Calculated properties

[DFT-r2SCAN] Sc4Rh2InGa in #166: electrons per atom (filled shells, In 5p) = 2.7, band centre from the Fermi level (filled shells, In 5p) = -2.56 eV, electrons per atom (filled shells, Ga 4s) = 1.3, band centre from the Fermi level (filled shells, Ga 4s) = -6.80 eV, electrons per atom (filled shells, Ga 4p) = 2.7, band centre from the Fermi level (filled shells, Ga 4p) = -2.54 eV
[DFT-r2SCAN] Zr5O2N5 in Cm: electrons per atom (filled shells, Zr 4d) = 2.0, band centre from the Fermi level (filled shells, Zr 4d) = -4.73 eV, electrons per atom (filled shells, O 2p) = 4.9, band centre from the Fermi level (filled shells, O 2p) = -5.82 eV, electrons per atom (filled shells, N 2p) = 4.1, band centre from the Fermi level (filled shells, N 2p) = -4.08 eV
[DFT-r2SCAN] Sr3Sc2TeO9 in P-3m1: electrons per atom (filled shells, Sc 3d) = 1.3, band centre from the valence band top (filled shells, Sc 3d) = -2.53 eV, electrons per atom (filled shells, Te 5s) = 0.6, band centre from the valence band top (filled shells, Te 5s) = -9.55 eV, electrons per atom (filled shells, Te 5p) = 1.2, band centre from the valence band top (filled shells, Te 5p) = -5.76 eV
[r2SCAN+rVV10] Bi2SnSe4 in R-3m: electrons per atom (filled shells, Se 4p) = 4.5, band centre from the valence band top (filled shells, Se 4p) = -2.67 eV
[DFT-r2SCAN] HfVFe4 in #216: electrons per atom (filled shells, Hf 5d) = 3.2, band centre from the Fermi level (filled shells, Hf 5d) = -2.64 eV, electrons per atom (filled shells, V 3d) = 3.8, band centre from the Fermi level (filled shells, V 3d) = -2.13 eV, electrons per atom (filled shells, Fe 3d) = 6.8, band centre from the Fermi level (filled shells, Fe 3d) = -2.69 eV
[DFT-r2SCAN] Mn4GaC2 in #63: electrons per atom (filled shells, Mn 3d) = 5.6, band centre from the Fermi level (filled shells, Mn 3d) = -2.74 eV, electrons per atom (filled shells, Ga 4s) = 1.3, band centre from the Fermi level (filled shells, Ga 4s) = -7.40 eV, electrons per atom (filled shells, Ga 4p) = 2.6, band centre from the Fermi level (filled shells, Ga 4p) = -3.41 eV
[DFT-r2SCAN] Sc3Zr3FeSb2 in #189: electrons per atom (filled shells, Sb 5s) = 1.5, band centre from the Fermi level (filled shells, Sb 5s) = -9.98 eV, electrons per atom (filled shells, Sb 5p) = 3.9, band centre from the Fermi level (filled shells, Sb 5p) = -3.25 eV
[DFT-r2SCAN] Ca2GaGe2 in #127: electrons per atom (filled shells, Ga 4s) = 1.3, band centre from the Fermi level (filled shells, Ga 4s) = -6.11 eV, electrons per atom (filled shells, Ga 4p) = 2.4, band centre from the Fermi level (filled shells, Ga 4p) = -2.72 eV, electrons per atom (filled shells, Ge 4s) = 1.5, band centre from the Fermi level (filled shells, Ge 4s) = -8.38 eV